Computed values

According to PBEsol, F substituting for Cl in Cu2Te2O5Cl2 (P-4) (1 in 8) (remark: not the ground state) has a cell spin magnetic moment of 8 μ_B and a maximum site-projected spin moment of 0.629 μ_B.
According to PBEsol+D3(BJ), a neutral gallium vacancy defect (v_Ga) in InGaAl2N4 (No. 121) (32 atoms per supercell) has a cell spin magnetic moment of 3 μ_B and a maximum site-projected spin moment of 0.237 μ_B.